Simulation summary

When a (0001) slab of MgSe (magnesium selenide) (P63/mmc) is calculated with r2SCAN meta-GGA, the surface energy is 0.23 J m-2.

We ran r2SCAN meta-GGA on a (001) slab of BaUO4 (barium uranate) (Pbcm) and found that its surface energy is 0.90 J m-2.

When a (112) slab of Re2Si3 (I4/mmm) is calculated with r2SCAN meta-GGA, the surface energy is 2.26 J m-2.

When a (021) slab of TaCuO3 (Pnma) is calculated with r2SCAN meta-GGA, the surface energy is 0.88 J m-2.

We ran r2SCAN meta-GGA on a (001) slab of scheelite-type neodymium tantalate and found that its surface energy is 0.96 J m-2.

When a (211) slab of Re3Ta5Sc6N16 (Amm2) is calculated with DFT (PBEsol), the surface energy is 2.49 J m-2.

We ran r2SCAN meta-GGA on a (0001) slab of Hf3ScCaN5 (P63mc) and found that its surface energy is 1.55 J m-2.

When a (0001) slab of MoGaTe3 (P3) is calculated with r2SCAN+D4, the surface energy is 0.11 J m-2.

We ran r2SCAN meta-GGA on a (010) slab of Sr3NaSbO6 (C2/c) and found that its surface energy is 0.75 J m-2.

When a (114) slab of MoW2Ta (Immm) is calculated with r2SCAN meta-GGA, the surface energy is 3.56 J m-2.

We ran r2SCAN+rVV10 on the (111) surface of BaCu2Te2 (Pnma) and found that its surface energy is 0.61 J m-2.

When a (010) slab of Fe2Zr3Ge2Si (Cmcm) is calculated with r2SCAN meta-GGA, the surface energy is 1.48 J m-2.

We ran r2SCAN meta-GGA on a (100) slab of SbO5P (C2/c) and found that its surface energy is 1.18 J m-2.

We ran r2SCAN meta-GGA on a (0001) slab of AlBiTeO6 (P-31c) (remark: may be polar) and found that its surface energy is 2.38 J m-2.

When the (01-11) surface of MgHgAl (P-3m1) is calculated with r2SCAN meta-GGA (remark: perhaps lowered by a distortion), the surface energy is 0.42 J m-2.

When a (001) slab of SnCdAg2Se2S2 (C2) is calculated with r2SCAN+rVV10, the surface energy is 0.57 J m-2.